| Compound | System | Functional | Remark | Result |
|---|---|---|---|---|
| aqueous cleavage of the Al-O bond of [Al(OH)3-OSi(OH)3]⁻ (a cluster model of a silicate of Al) by HF with H3O⁺ | with 3 extra waters treated explicitly, 1 mol L⁻¹ preassembled etchant, metal first coordinates the incoming group | LC-ωPBE-D3(BJ)/SMD//B3LYP-D4 | this method missed its lab check; in ωB97M-V/SMD it lies below a neighboring minimum, so is no barrier from that side; includes the metal's uptake of water; the metal may hold too few waters; forms with a further bridge, which can be much lower, were left out | Gibbs free energy of the second transition state (H transfer) relative to the separated reactants at 25 °C -46.9 kJ/mol |
| Mo at the Σ5 (310)[001] symmetric tilt grain boundary in fcc Cu | substituting for Cu, 4.95 solute atoms per nm² | DFT (LDA) | the functionals differ on the solute's moment | local magnetic moment on the Mo solute 0.00 μ_B |
| amorphous In-Ga-Zn oxide (In:Ga:Zn = 1:3:2) | O atom (bonded to 1 Ga and 2 Zn at 1.85 to 1.95 Å), defect-free, quenched sample 1 | HSE06 on r²SCAN geometries | such values missed their lab check; a learned potential made the glass | NQCC C_Q for ¹⁷O 4.48 MHz |
| polar orthorhombic (Pca21) HfO2 with Ti on 9.38% of the cation sites | stress-free, one quasi-random Hf29Ti3O64 cell, single domain, axis 1 the long one and 3 along the polarization as counted from fluorite | DFT-PBEsol | not checked against measurements | elastic stiffness C$_{11}$ 306 GPa; elastic stiffness C$_{22}$ 376 GPa; elastic stiffness C$_{33}$ 369 GPa; elastic stiffness C$_{23}$ 112 GPa; elastic stiffness C$_{13}$ 75 GPa; elastic stiffness C$_{12}$ 109 GPa |
| rock-salt phase of MgO | coherent (111) epilayer on VN substrate, SG R$\bar{3}$m | HSE06 on r²SCAN+rVV10 geometries | not checked against measurements | calculated bandgap 6.97 eV |
| loss of SiH3O from gas-phase AlCl2(OSiH3)⁺ to form AlCl2⁺ | - | ωB97M-V//ωB97X-D3(BJ) | not checked against measurements | dissociation energy D_0 2.74 eV |
| amorphous In-Zn-O with In:Zn = 1:5 | O atom (bonded to 1 In and 3 Zn; to 4 Zn without the defect; 3.01 Å from the defect) at interstitial H (charge -1; as H on metal; nearest metals Zn at 1.6 Å, Zn at 1.7 Å, Zn at 2.4 Å, Zn at 2.6 Å and Zn at 3.1 Å) | DFT-r2SCAN | not checked against measurements; a learned potential made the glass; usually not the lowest form at this charge; without the cell's charged background, about 0.2 eV higher per unit of positive charge; with the core hole its sign may differ | initial-state ΔBE(O 1s) vs. the O mean in the defect-free film 0.22 eV; initial-state ΔBE(O 1s) vs. the same atom without the defect 0.03 eV |
| a free-standing (101) film of 7 cation layers cut from rutile (P42/mnm) GeO2 | bare | r²SCAN+rVV10 | not checked against measurements | surface formation energy (mean of both faces) 2.06 J m⁻²; excess energy over the rutile-type (P42/mnm) bulk crystal 426.6 meV per cation; absolute difference in E$_{vac}$ between the top and bottom surfaces 0.01 eV |
| clean (110) surface of tungsten | reaction MoCl5 → MoCl4* + Cl* at a full inhibitor layer of 2,2,6,6-tetramethyl-3,5-heptanedione (enol) (bound by Hthd → C11H19O2* + ½ H2; 1.3 per nm²), surface cell area 1.48 nm², p = 10 Pa | transition-state theory on r²SCAN+rVV10 | not checked against measurements; from a constrained structure, not a true saddle; other bonds change too; with estimated vibrations | log10(r$_{net}$ / s⁻¹) per site at 250 °C, competing reactions neglected 4.1; log10(r$_{net}$ / s⁻¹) per site at 400 °C, competing reactions neglected 4.1; log10(r$_{net}$ / s⁻¹) per site at 550 °C, competing reactions neglected 4.0 |
| V_O near the a-SiO$_{2}$/a-InGaZnO$_{4}$ interface | 0.3 Å into the amorphous SiO2 from interface 1, total charge 0, reaction: the O vacancy + H2 → 2 H on its cations | r²SCAN+rVV10 | one path at one site in one model; may include a change elsewhere in the stack; not checked against measurements | energy of the reaction-path starting point relative to the neutral site and H$_{2}$ at infinite separation 0.25 eV; ΔE$_{TS}$ vs. neutral site + H$_{2}$(g) 1.58 eV; final-state energy relative to the isolated neutral site and gas-phase H$_{2}$ -0.63 eV |
| Pca2₁ Hf$_{0.5}$Zr$_{0.5}$O$_{2}$ | (001)-oriented film at -3% biaxial strain, single Hf$_{16}$Zr$_{16}$O$_{64}$ special quasirandom structure | r²SCAN+rVV10 | - | average volume per cation 32.17 Å³; d$_{polar}$, anion average, referenced to fluorite sites 0.311 Å; average in-plane stress (positive = tensile, negative = compressive) -15.9 GPa |
| step Ti(CH$_{3}$)* + H* → Ti* + CH$_{4}$* on the N/Ti-terminated TiN(100) surface | - | optB88-vdW//rev-vdW-DF2 | the same calculation in rev-vdW-DF2 missed its lab check; the saddle is only one stage's, and another may be higher; a lower minimum lies just before the saddle; DFT didn't follow the whole path | ΔE‡ from the separately adsorbed reactants 0.29 eV |